Computed values

According to r2SCAN, NbCu3 (P4/nmm) has a B0 of 163 GPa. At the r2SCAN level, SnBr2 (P-3m1) shows a B0 of 10 GPa. At the r2SCAN+rVV10 level, Ag1 Hg2 In1 S4 (#121) shows a B0 of 62 GPa. At the r2SCAN+rVV10 level, Cu1 Sb1 Se1 (#62) shows a B0 of 61 GPa. At the r2SCAN+rVV10 level, Fr1 Lu1 O2 (#61) shows a B0 of 45 GPa. At the r2SCAN level, Ti3O5 (C2/m) shows a B0 of 188 GPa. At the r2SCAN level, H1 O3 Sc4 (#221) shows a B0 of 163 GPa. At the r2SCAN level, As2 Ge1 Mo2 Si1 (#8) shows a B0 of 153 GPa. At the r2SCAN level, Be2 Cu1 Ga1 Te4 (#121) shows a B0 of 57 GPa. At the r2SCAN+U level, F2 Mg1 (#62) shows a B0 of 39 GPa. Experiment gives it a bulk modulus of 163 GPa (PbCl2 type). According to r2SCAN+rVV10, Cd2 I1 P1 (#33) has a B0 of 35 GPa. According to r2SCAN, Be1 Ni3 Zn2 (#164) has a B0 of 176 GPa.